Calculated properties

| compound | space group | method | result | experimental value |
|---|---|---|---|---|
| ZrOTe | P4/nmm | r2SCAN+D3 | theoretical density 6.56 g/cm3 | - |
| Al3BN4 | Cm | DFT-r2SCAN | theoretical density 3.31 g/cm3; energy relative to the most stable decomposition products 261 meV/atom; cohesive energy 5.82 eV atom⁻¹ | - |
| Ba3Hg4Pb7 | C2/m | DFT-r2SCAN | theoretical density 9.76 g/cm3; energy relative to the most stable decomposition products 13 meV/atom; cohesive energy 2.42 eV atom⁻¹; total density of states (TDOS) at E_F 0.38 per eV per atom | - |
| RbAu3Se2 | P-3m1 | r2SCAN+rVV10 | theoretical density 8.26 g/cm3; energy relative to the most stable decomposition products 16 meV/atom; cohesive energy 3.35 eV atom⁻¹ | - |
| Ti2W2C3 | R-3m | DFT-r2SCAN | theoretical density 10.73 g/cm3; cohesive energy 7.52 eV atom⁻¹; total density of states (TDOS) at E_F 0.265 per eV per atom | - |
| Ba3MoO6 | P21/c | r2SCAN+U | theoretical density 5.94 g/cm3; energy relative to the most stable decomposition products 20 meV/atom | - |
| HfTiAl | P63/mmc | DFT-r2SCAN | theoretical density 7.75 g/cm3; energy relative to the most stable decomposition products 19 meV/atom; cohesive energy 5.22 eV atom⁻¹; total density of states (TDOS) at E_F 0.86 per eV per atom | - |
| Y3Co8Sn4 | P63mc | DFT-r2SCAN | theoretical density 7.86 g/cm3; energy relative to the most stable decomposition products 83 meV/atom; cohesive energy 4.49 eV atom⁻¹; total density of states (TDOS) at E_F 0.56 per eV per atom | - |
| hexagonal Fe7C3 | - | DFT-r2SCAN | theoretical density 7.77 g/cm3; energy relative to the most stable decomposition products 200 meV/atom; cohesive energy 5.35 eV atom⁻¹; total density of states (TDOS) at E_F 0.46 per eV per atom | density 7.61 g/cm³ (hexagonal, 300 K) |
| ThCr2B6 | Immm | DFT-r2SCAN | theoretical density 7.84 g/cm3; energy relative to the most stable decomposition products -4 meV/atom; cohesive energy 6.12 eV atom⁻¹; total density of states (TDOS) at E_F 0.29 per eV per atom | - |
| Sr4CdO5 | I4/m | DFT-r2SCAN | theoretical density 5.54 g/cm3; energy relative to the most stable decomposition products 19 meV/atom; cohesive energy 4.86 eV atom⁻¹ | - |
| LaAu3In4 | P4/mmm | r2SCAN+rVV10 | theoretical density 10.52 g/cm3; energy relative to the most stable decomposition products 1 meV/atom; cohesive energy 3.82 eV atom⁻¹; total density of states (TDOS) at E_F 0.40 per eV per atom | - |
| TaNb3V4O20 | Pm | DFT-r2SCAN | theoretical density 3.54 g/cm3; energy relative to the most stable decomposition products 0 meV/atom; cohesive energy 6.42 eV atom⁻¹ | - |
| DyFe2Si2 | I4/mmm | DFT-r2SCAN | theoretical density 7.07 g/cm3; energy relative to the most stable decomposition products -61 meV/atom; total density of states (TDOS) at E_F 0.27 per eV per atom | - |
| LaRhTeO6 | P-31c | DFT-r2SCAN | theoretical density 6.27 g/cm3; energy relative to the most stable decomposition products -48 meV/atom; cohesive energy 5.10 eV atom⁻¹ | - |
| LiMg3Cu8 | R3m | DFT-r2SCAN | theoretical density 5.87 g/cm3; energy relative to the most stable decomposition products 1 meV/atom; cohesive energy 3.26 eV atom⁻¹; total density of states (TDOS) at E_F 0.30 per eV per atom | - |
| LaNiB3O7 | Cmme | r2SCAN+U | theoretical density 5.19 g/cm3; energy relative to the most stable decomposition products -26 meV/atom | - |
| Yb3Sn5 | Cmcm | DFT-r2SCAN | theoretical density 8.74 g/cm3; energy relative to the most stable decomposition products -9 meV/atom; cohesive energy 3.39 eV atom⁻¹ | - |
| Ni11NbO8(BO3)4 | Pm | r2SCAN+U | theoretical density 5.35 g/cm3; energy relative to the most stable decomposition products 70 meV/atom; total density of states (TDOS) at E_F 0.10 per eV per atom | - |
| ordered ScCd0.25Zn0.75 | P4/mmm | DFT-r2SCAN | theoretical density 5.25 g/cm3; energy relative to the most stable decomposition products 1 meV/atom; total density of states (TDOS) at E_F 0.75 per eV per atom | - |
| Ca5As3 | P63/mcm | r2SCAN+rVV10 | theoretical density 3.40 g/cm3; energy relative to the most stable decomposition products -29 meV/atom; cohesive energy 3.86 eV atom⁻¹; total density of states (TDOS) at E_F 0.06 per eV per atom | density 3.42 g/cm³ (Mn5Si3 type, X-ray density, X-ray diffraction) |
| Cu2GeTeSe2 | Cmc21 | r2SCAN+rVV10 | theoretical density 5.88 g/cm3; energy relative to the most stable decomposition products 28 meV/atom; cohesive energy 3.58 eV atom⁻¹ | - |
| ordered CdSiAs1.5P0.5 | C2 | DFT-r2SCAN | theoretical density 4.80 g/cm3; energy relative to the most stable decomposition products 3 meV/atom; cohesive energy 3.15 eV atom⁻¹ | - |
| CeV2O5 | Cmcm | DFT-r2SCAN | theoretical density 5.97 g/cm3; energy relative to the most stable decomposition products 45 meV/atom; cohesive energy 6.46 eV atom⁻¹ | - |